Calculated properties

| Crystal | Symmetry | System | Functional | Remark | Result |
|---|---|---|---|---|---|
| reaction Hf(CH3O)(MeCp)2(NH)* → Hf(CH3O)(MeCp)2* + NH* on Hf/N-terminated HfN(100) | - | - | RPBE//rev-vdW-DF2 | this method puts whole depositions too far uphill | ΔE_rxn (species adsorbed separately) 0.86 eV |
| hydroxyl-terminated monoclinic HfO₂(1̄11) with 2.3 terminal and 2.3 bridged OH per nm² | - | band of the O-H stretch of hydrogen-bonded OH bonded to two Hf (the higher in wavenumber of 2 such; one mode per cell) at the reacting site after the step O-H* + MoOCl4 → O-MoOCl3* + HCl, lateral cell size 1.3 nm² | GGA-PBEsol | other bonds also changed, which the equation doesn't show; the product may have lower forms | average bond length for the stretching mode 1.015 angstrom |
| SiH₃SiHSiH₃ on nickel-terminated δ-Ni₂Si(100) (axes b < a < c) with a pre-existing PF₃ coverage of 2.9 per nm² | - | simulation cell of 1.05 nm² in the surface plane | rev-vdW-DF2 | this method missed its lab check on clean surfaces; the layer rearranges into a higher form than its reference, and a lower one may exist; an adsorbate has partly split | formation energy relative to SiH₄(g) and H₂(g) -2.96 eV |
| a single Cu adatom on Ag(110) | - | - | RPBE | the same calculation in r2SCAN+rVV10 missed its lab check on barriers | Ea for hopping along the fast-diffusion direction 0.230 eV; second-lowest directional hopping barrier for surface diffusion 0.923 eV; E_exch, barrier for swapping with a top-layer atom 0.233 eV |
| thermal ALD of Ir on Ir(211) from Ir(EtCp)(cod), then N2H4 | - | doses: 10 Pa for 2 s then 100 Pa for 10 s, with 5 s purges, cod: 1,5-cyclooctadiene | a mean-field microkinetic model on optB88-vdW//rev-vdW-DF2 (worse than guessing on published processes) | this model missed its lab check; every site acts as a step edge in the model; the precursor already loosens a ligand as it lands; the model has no sink for the precursor's carbon, so any that stays limits growth; near this end, the cycles swing, perhaps falsely, and their mean is taken | onset temperature of the ALD window in a scan from 50 to 400 °C 375 °C |
| clean (110) surface of In₀.₅Ga₀.₅As | - | Si atom (in ClH2Si; bonded to 2 H and Cl, and to As of the surface) of reacted SiH2Cl2 (split into ClH2Si (on As) and Cl (on Ga)), surface coverage 0.69 nm⁻² | HSE06 ΔSCF on r2SCAN+rVV10 geometries | its lab check passed, but had no case like this; the alloy is an ordered stand-in; other products may be lower | binding energy Eb of the silicon 2p3/2 level with respect to the vacuum level of the surface without adsorbates (calibrated to one measured line) 106.35 eV |
| amorphous In-Ga-Zn oxide (In:Ga:Zn = 1:3:2) | - | Ga atom (with a share of the trapped electrons; neighbours O at 1.83, 1.86 and 1.94 Å; nearest metal Ga at 2.39 Å; 1.69 Å from the defect) at an O vacancy (charge 0; the missing O was bonded to 2 Ga and 1 Zn; nearest metals Ga at 1.7 Å, Ga at 1.7 Å, Zn at 2.8 Å, Ga at 3.2 Å and Ga at 3.3 Å) | r²SCAN | not checked against measurements; a learned potential made the glass; with the core hole its sign may differ | initial-state gallium 1s core-electron binding energy minus its mean value in the film without defects 0.11 eV; initial-state Ga 1s core-level shift (CLS) from the same atom's binding energy in the pristine structure 0.29 eV |
| CH₂C adsorbed on Al/Cu-terminated θ-CuAl₂ (101) slab | - | - | r2SCAN+rVV10//rev-vdW-DF2 | the same calculation in rev-vdW-DF2 missed its lab check; the surface itself rearranges | formation energy relative to CH₄(g) and H₂(g) 3.11 eV |
| bare Rh(111) | - | ordered monolayer of the carboxylic acid C12H22O2 (R-COOH → RCOO* + ½ H2, R = undec-10-enyl), 5.36 molecules per nm², 1 per cell | rev-vdW-DF2 | - | gauche defect count of the molecular tails 0 per cell; mean number of adsorbate–substrate bonds 2 per molecule; average length of the bonds between the molecule's oxygen and surface rhodium 2.08 angstrom |
| chlorine interstitial defect in a-Ga-Zn-O, Ga/Zn = 5/1 | - | - | DD-PBE0 | a learned potential made the glass; not checked against measurements; a lower hop is often missed; one hop doesn't show how mobile it is | site-to-site standard deviation of the lowest single-hop migration barrier of Cl in charge state -1 0.51 eV |
| the gas-phase protolysis Ta(CH3)Cl2I2 + HI → TaCl2I3 + CH4 | - | - | ωB97X-D3(BJ) | - | new Ta–I bond length in the first product 2.61 angstrom; Mayer bond order of the new Ta-I bond in the first product 1.25; Hirshfeld charge of Ta in the first product 0.42 e; r(H–C) for the bond formed in the second product 1.10 angstrom; MBO(H–C) for the new bond in the second product 1.00 |
| wurtzite AlN | P63mc | interstitial Mg, charge +2 | r2SCAN + T-matrix | not checked against measurements; the defect's scattering is probably a little low; a charged defect's resonance can depend on the cell's size | lowest phonon resonance frequency (sharp or broad resonance) in the scattering phase shifts 6.0 THz |
| W thermal ALD process WCl₅/HI/H₂ on W(110) | - | doses: 10 Pa for 2 s then 100 Pa for 10 s then 100 Pa for 10 s, with 5 s purges | a mean-field microkinetic model on r2SCAN+rVV10//rev-vdW-DF2 (worse than guessing on published processes) | this model missed its lab check; depends on steps whose barriers are unknown; no growth of W; that may be false, as this functional puts deposition too far uphill; the outcome rests on a by-product's vapour pressure, which is very unsure | net W deposition per ALD cycle at 100 °C 0.00 atoms/nm² |
| bilayer of BiTeBr (Br-Bi-Te from the bottom) on BiTeBr (Te-Bi-Br from the bottom) in AbC CaB stacking | - | stacking notation starts at the bottom, capitals mark anions | r2SCAN+rVV10 | not checked against measurements | stacking energy relative to AbC AbC 75.49 meV per unit cell; interlayer spacing d (between the facing atomic planes) 3.772 angstrom |
| the reaction MoO2Cl2* → MoOCl2* + O* on Mo(321) precovered with 7.2 CH3 per nm² | - | 1.11 nm² cell | RPBE//rev-vdW-DF2 | the saddle has no imaginary mode on a rigid slab; the layer rearranges into a higher form than its reference, and a lower one may exist; the search may have missed a lower arrangement of the layer | TS energy vs. gas-phase reactant -0.54 eV; difference in gas-referenced transition-state energy between the covered and clean surfaces (covered − clean) 3.31 eV |
| AbC BaC-stacked SnSSe on ZrS₂, with SnSSe ordered S-Sn-Se from the bottom | - | stacking notation starts at the bottom, capitals mark anions, common in-plane lattice imposed on the layers | rev-vdW-DF2 | not checked against measurements | VBM relative to the vacuum level above -6.014 eV; conduction band edge with respect to the vacuum level above the slab -5.299 eV |